Within r2SCAN+rVV10, Rb2LiLaCl6 (rubidium lithium lanthanum chloride) in Fm-3m is found to have an energy above the ground-state hull of 63 meV atom⁻¹, an E_coh of 4.00 eV atom⁻¹ and a ρ_calc of 3.03 g/cm³.

SrY7 in Fm-3m was studied in r2SCAN meta-GGA, where its theoretical electronic band gap equals 0.00 eV.

Within r2SCAN+rVV10, Tl2PaPuSe4 (thallium protactinium plutonium selenide) in P2/m is found to have a N(E_F) including spin-orbit coupling of 0.39 per eV per atom.

the Sr-Cu-Al compound SrCuAl in C2/m was studied in r2SCAN meta-GGA, where its shear modulus equals 22.5 GPa, its Young's modulus E equals 55.9 GPa, its Poisson ratio equals 0.24, its ρ_calc equals 4.05 g/cm³, its K equals 33.9 GPa and its Ranganathan–Ostoja-Starzewski anisotropy index equals 2.1.

Pd8GaSe2 (palladium gallium selenide) in P-1 was studied in r2SCAN meta-GGA, where its (ρλ)_max (worst transport axis) equals 23.3 ×10⁻¹⁶ Ω m².

Within r2SCAN+rVV10, the 119Sn Mössbauer spectrum of Sn6Te3Se2S in C2/m is found to have an average Mössbauer isomer shift (IS) referenced to CaSnO3 or SnO2 of 3.60 mm/s.

Within r2SCAN shifted to the HSE06 gap+SOC, LaSnTe3 (lanthanum tin telluride) in C2/m is found to have a static refractive index n(0) of 3.61, an ion-clamped dielectric constant of 13.1, a refractive index at 589 nm of 4.52, a long-wavelength birefringence of 0.727, a birefringence value (Δn) at λ = 589 nm of 0.851 and an energy at which direct absorption first reaches 1 per micrometre of 0.97 eV.

Within r2SCAN meta-GGA, GaSbO4 in I41md is found to have a volume of 10.8 Å3/atom.

Within r2SCAN meta-GGA, rock-salt VN in Fm-3m is found to have a V 3d projected DOS at the Fermi level (states/eV per V atom) of 1.31 and a N 2p projected DOS at the Fermi level (states/eV per N atom) of 0.26.

Within r2SCAN meta-GGA, ScCrPd6 in P4/mmm is found to have a DOS(E_F) of 0.88 per eV per atom.

La2P4O13 in C2221 was studied in HSE06 hybrid DFT, where its theoretical electronic band gap equals 7.39 eV.

Sr2Rh3Si (strontium rhodium silicide) in R-3m was studied in r2SCAN meta-GGA, where its Si-site V_zz equals -2.70 ×10²¹ V/m² and its asymmetry parameter of the electric field gradient at Si equals 0.00.

TiTa2O6 (titanium tantalum oxide) in P42/mnm was studied in r2SCAN+U, where its net magnetic moment μ equals 0.00 Bohr magnetons per atom.

Zr6O (zirconium oxide) in P-31m was studied in r2SCAN meta-GGA, where its volume equals 20.5 Å3/atom.

Within r2SCAN+rVV10, the Y-Au-Bi compound Y6AuBi2 in P-62m is found to have a ⟨q_Bader⟩(Y) of 1.26 e, a ⟨q_Bader⟩(Au) of -3.21 e and a ⟨q_Bader⟩(Bi) of -2.18 e.

Na3Tl3CoF8 (sodium thallium cobalt fluoride) in R-3m was studied in HSE06 hybrid DFT, where its theoretical minimum vertical gap between the valence and conduction bands equals 2.52 eV and its theoretical fundamental gap including spin–orbit effects equals 2.33 eV.